monoclinic AuInS2 (#13); r2SCAN; Au 5d PDOS per atom integrated over occupied states: 9.6; occupied Au 5d band centre relative to the VBM: -2.87 eV; In 5s PDOS per atom integrated over occupied states: 0.9; occupied In 5s band centre relative to the VBM: -6.22 eV; In 5p PDOS per atom integrated over occupied states: 1.5; S 3p PDOS per atom integrated over occupied states: 4.7
Ba3Ti2MoO9 (C2/m); r²SCAN+U; O 2p PDOS per atom integrated over occupied states: 5.1; occupied O 2p band centre relative to the VBM: -3.30 eV
hexagonal MgHf5 (#189); r2SCAN; Hf 5d PDOS per atom integrated over occupied states: 3.1; E_F-referenced center of mass of the occupied Hf 5d partial DOS: -1.41 eV
Sc3RhAl3Si2 (P-62m); r2SCAN; Si 3p PDOS per atom integrated over occupied states: 3.2; E_F-referenced center of mass of the occupied Si 3p partial DOS: -3.39 eV